Calculated properties

compound; symmetry; method; remark; computed band-gap energy [eV]
K4MnNp3O12; Im-3m; r²SCAN; -; 1.40
C10H3Br2Cl2IN2; P1; HSE06; -; 4.07
rhombohedral Na4Tb3YSe8; R-3m, #166; r²SCAN+rVV10; 4f levels left out; 2.16
WFe4Ge; Imma; HSE06; -; 0.00
tetragonal CsSbClF3; I-42m, #121; HSE06; -; 4.75
orthorhombic La7In3; Immm, #71; r²SCAN; -; 0.00
triclinic Zn2FeWO6; P1, #1; HSE06; -; 2.06
monoclinic PbIr4S8; C2, #5; HSE06; -; 0.52